Task: estimate the HSE06@PBE result for the (10-10) surface of wurtzite AlN (P63mc) (10.8 Å film).
Answer: calculated bandgap 3.91 eV
As measured, bulk AlN (hexagonal, P63mc) has a band gap of 6.28 eV (0 K).

Task: estimate the PBEsol result for the (110) facet of ordered Sc0.5In0.5N (P4/mmm) (t_film = 9.1 Å).
Answer: electron affinity χ 3.75 eV

Task: estimate the LDA result for Ba2PCl (R-3m).
Answer: formation enthalpy -1.77 eV/atom

Q: What does PBE give for the (110) facet of ZB GaAs (t_film = 18.3 Å)?
A: The electron affinity χ is 4.24 eV.
In experiments on the (110) surface of GaAs (F-43m), the electron affinity is 4.07 eV (single crystal, (110) face, photoelectric threshold minus gap).

Q: What does r2SCAN give for the (11-20) surface of VNbC2 (P-6m2) (8.8 Å film)?
A: The surface energy per unit area is 2.51 J/m^2.

Q: What does PBEsol give for the (11-20) surface of TiNbN2 (P3m1) (9.6 Å film) (remark: doubtful: it includes the strain energy of another functional's geometry)?
A: The surface energy per unit area is 1.61 J/m^2.

Task: estimate the PBEsol result for the (010) facet of W3Ag2 (Fmmm) (t_film = 8.9 Å).
Answer: workfunction 4.75 eV

Q: What does PBE give for the (001) facet of barite-type KO4Cl (t_film = 7.4 Å)?
A: The surface energy per unit area is 0.09 J/m^2.